ordered Sn0.5Ge0.5O2 (space group Pnc2, orthorhombic) by LDA -> theoretical energy band gap 1.4 eV
NaLi2F3 (space group P21/m) by PW91 (remark: doubtful: it includes the strain energy of another functional's geometry) -> energy difference ΔE with respect to the P2/m ordered configuration -17.34 meV per atom
L21 AlNbRu2 by optB88-vdW -> Poisson's ratio (Voigt–Reuss–Hill average) 0.288, isotropic aggregate VP 6.520 km s⁻¹, polycrystalline shear wave velocity 3.558 km s⁻¹, Debye temperature (elastic) 481.4 K
InGa7PAs7 (space group Cm) by GGA-PBE -> shortest bond length from P to its first coordination sphere 2.416 Å, longest P bond length in the first coordination shell 2.450 Å
GaO3Sc (space group R32, rhombohedral) by GW (G₀W₀@PBEsol) -> theoretical energy band gap 5.4 eV
RhRu2 (space group C2/c, monoclinic) by PET-OMat-S (machine-learned potential) -> volume 14 Å³/atom
rock-salt indium phosphide (space group Fm-3m, cubic) by GGA-PBEsol -> bulk modulus B0 86 GPa [expt.: bulk modulus 130 GPa (6-coordinate, high-pressure phase)]
ordered MoSe1.75Te0.25 (space group Pm, monoclinic), biaxial ε∥ = +1.5%, (001) plane by SevenNet-0+D3(BJ) (machine-learned potential) -> volume 21 Å³/atom
GeLi4MgO4 (space group C2/m, monoclinic) by GGA-PBEsol -> ΔHf -1.7 eV per atom
Al2LiNaO4 (space group C2/m, monoclinic) by r²SCAN (remark: doubtful: it includes the strain energy of another functional's geometry) -> ΔHf -2.9 eV per atom
I2OSr2 (space group Cmmm, orthorhombic) by SevenNet-0 (machine-learned potential) -> bulk modulus B0 29 GPa
MgZn (space group P63/mmc), -1.2% uniaxial strain along [0001] by GGA-PBE -> D(E) averaged from about 0.4 eV below to about 0.4 eV above EF 0.327 states/eV per atom, stress along the uniaxial loading direction (positive for tension) -0.689 GPa